Simulation summary

Calculations on a sheet of manganese zinc chloride (MnZnCl4) (C2/m) (2 layers) with vdW-DF (remark: doubtful) yield a conduction-band effective mass of 1.75 m_0.
With PET-OMat-S (machine-learned potential), we obtain for CuAuSn intermetallic (I4/mmm) an E_form of -0.11 eV/atom.
Calculations on a sheet of tantalum palladium selenide (Ta2PdSe6) (C2/m) (2 layers) with LDA yield a density of states within about 0.2 eV of the Fermi energy of 0.145 states/eV per atom.
With PBEsol, we obtain for tin tungsten oxide (SnWO5) (Cm) an E_form of -1.85 eV/atom.
With r2SCAN, we obtain for MnNiCo2Pd12 intermetallic (I4/mmm) (remark: doubtful: it includes the strain energy of another functional's geometry) a mixing energy relative to MnCoPd6 and NiCoPd6 in the P4/mmm structure of 1.181 meV/atom.
Calculations on a (100)-oriented surface of stishovite (silica) (16.9 Å film) with non-SCC DFTB (tight binding) yield a specific surface energy of 0.88 J/m². In experiments on SiO2 (phase not stated), the mean surface energy is 0.307 J/m² (silica).
Calculations on Sr substituting for Y (4-fold site) in LaY2LuO6 (P3m1) (1 in 6) with PBE yield a unit cell dimension a of 3.754 Å, a lattice constant c of 11.87 Å, an average distance from the dopant site to its 4 nearest neighbors of 2.454 Å and a relative change in volume per atom of 2.079 %.
Calculations on the β-GaAlO3(100) surface (11.7 Å film) with PBE yield an electron affinity χ of 3.60 eV.
With PBE, we obtain for a (100)-oriented surface of palladium mercury cobalt oxide (Pd2HgCoO4) (C2/m) (11.8 Å film) a density of states within about 0.2 eV of the Fermi energy of 0.518 states/eV per atom.
Calculations on a (11-20)-oriented surface of NiFe intermetallic (P-6m2) (4.9 Å film) with EAM (force field) yield a specific surface energy of 1.82 J/m².
With rVV10, we obtain for a sheet of SbNbSe4 (P2/m) (2 layers) a work function Φ of 5.35 eV.
With PBE+D3(BJ), we obtain for a sheet of ordered GaSe0.5S0.5 (P6_3mc) (3 layers) (remark: doubtful) an electron affinity χ of 4.53 eV.
With LDA, we obtain for a sheet of Al2GaSe2S an E_form of -0.73 eV/atom.
Calculations on NbMoS3Se (P3m1) with PBE+D3(BJ) yield a density of states within about 0.4 eV of the Fermi energy of 0.379 states/eV per atom.
Calculations on a sheet of Y2GeI2 (R-3m) (3 layers) with r2SCAN0 yield an electron affinity χ of 3.86 eV.
Calculations on Y4O4Br3Cl (I4mm) with SevenNet-0 (machine-learned potential) yield an E_form of -3.03 eV/atom.
With PBE, we obtain for a (10-10)-oriented surface of titanium palladium germanide (TiPdGe) (P-62m) (15.1 Å film) a calculated band-gap energy of 0.00 eV.
Calculations on Ga substituting for Sn in SnGeSe4 (P-3m1) (1 in 4) with vdW-DF (remark: doubtful: it includes the strain energy of another functional's geometry) yield a ΔE_sub of 0.40 eV.
Calculations on a neutral N vacancy defect (VN) (site 4 of 8) in ordered Si0.5Ge2.5N4 (Pm) (28-atom cell, from the pure elements) with MACE-MPA-0+D3(BJ) (machine-learned potential) yield an E_f of 2.25 eV.
Calculations on Ti substituting for Hf in HfTaTe4 (P-3m1) (1 in 4) with PBE+D3(BJ) yield a ΔE_sub of 0.30 eV.
With r2SCAN+D3(BJ), we obtain for a sheet of CdI2-type magnesium bromide (1 layer) an electron affinity χ of 1.97 eV.
Calculations on MoCrSi2 (P21) with PBE (remark: doubtful: it includes the strain energy of another functional's geometry) yield an E_form of -0.28 eV/atom.
With LDA, we obtain for a sheet of VPBr (P3m1) (1 layer) a density of states within about 0.2 eV of the Fermi energy of 0.847 states/eV per atom, a spin polarization ratio near the Fermi energy of 94.04 % and a largest single-site spin moment (m_max) of 0.934 μ_B.
With PBEsol, we obtain for Sn2Ge2SeTe3 (Pm) a calculated largest gap near E_F of 0.314 eV and a calculated electronic gap between occupied and empty levels of 0.314 eV.